YCo$_2$Ge$_2$ [No. 139]; GGA-PBEsol; density of states within about 0.2 eV of the Fermi level: 0.640 states/eV per atom; Drude plasma energy (mean over directions): 3.852 eV; Drude plasma energy (in the basal plane): 3.223 eV; Drude plasma energy (along c): 4.871 eV; resistivity times mean free path, ρλ (mean over directions): 13.89 10⁻¹⁶ Ω m²; resistivity times mean free path, ρλ (in the basal plane): 17.14 10⁻¹⁶ Ω m²
rutile-type CaBr$_2$, external pressure of 3 GPa; r²SCAN; change in volume: -8.098 %
SnPb$_3$S$_2$Se$_2$, atomically thin sheet; GGA-PBE (remark: doubtful); electron affinity: 2.99 eV
SrMgBr$_4$ [No. 166]; DFT-LDA; hole mass (harmonic mean over directions): 1.172 m_e
SnSiC2 [R3m], +2.4% biaxial strain in the (0001) plane; RPBE+D3; lowest optical phonon at the zone centre (negative if imaginary): 167.9 cm⁻¹
CuSbC$_2$O$_6$ [No. 148], external pressure of 4.5 GPa; GGA-PBEsol; lattice constant a: 4.851 Å; lattice constant c: 15.54 Å; density: 4.804 g/cm³; mean distance to the nearest neighbour: 1.481 Å; shortest distance from Sb to its first shell of neighbours: 2.299 Å; longest distance from Sb to its first shell of neighbours: 2.299 Å
MnCoSb$_2$As$_2$ [No. 6], external pressure of 12 GPa; GGA-PBE; longest distance from Mn to its first shell of neighbours: 2.535 Å; change in volume: -11.71 %
K$_4$ZnP$_2$ [No. 166], sheared by +1.5% between the [0001] and [1$\bar{1}$00] axes; r²SCAN; energy relative to the unstrained cell: 0.117 meV/atom; shear stress: 0.076 GPa